Formula	Space group	Method	Result
MgAgGa6	No. 65	r²SCAN	average Bader volume per Mg atom 6.4 Å3; average Bader volume per Ag atom 20.5 Å3; average Bader volume per Ga atom 19.8 Å3
VW2B2	No. 127	r²SCAN	average Bader volume per V atom 8.9 Å3; average Bader volume per W atom 13.6 Å3; average Bader volume per B atom 9.0 Å3
PbY2O2	I4/mmm	r²SCAN	average Bader volume per Pb atom 46.5 Å3; average Bader volume per Y atom 14.9 Å3; average Bader volume per O atom 13.5 Å3
Na2Hf2SnTe6	No. 12	r2SCAN+rVV10	average Bader volume per Na atom 10.1 Å3; average Bader volume per Hf atom 15.3 Å3; average Bader volume per Sn atom 24.1 Å3; average Bader volume per Te atom 44.9 Å3